Computed values

r²SCAN+rVV10 gives tetragonal (P42/nmc) ZrO$_2$ co-doped with 9.38 at.% Al and 9.38 at.% V (cation basis) (zero external stress, random alloy modelled by one Zr$_{26}$Al$_3$V$_3$O$_{64}$ SQS) (remark: the tetragonal cell is distorted, and is tetragonal only on average) an effective coordination number of O of 2.8 and a mean bond length of oxygen atoms of 2.044 Å. r²SCAN+rVV10 gives Ce-substituted Pbca Hf$_{0.25}$Zr$_{0.75}$O$_2$ (antipolar orthorhombic), Ce/(all cations) = 6.25% (zero external stress, random alloy modelled by one Zr$_{23}$Hf$_7$Ce$_2$O$_{64}$ SQS) an effective coordination number of O of 3.4 and a mean bond length of oxygen atoms of 2.152 Å.